First-principles data

Within r2SCAN, Cr2Si2O7 (C2/m, #12) is found to have a net magnetization of 0.00 Bohr magnetons per atom.
Within vdW-DF-C09, AgO4I (I-42m) (remark: doubtful) is found to have an elastic tensor component C44 of 8.12 GPa and a ν (Hill average) of 0.436.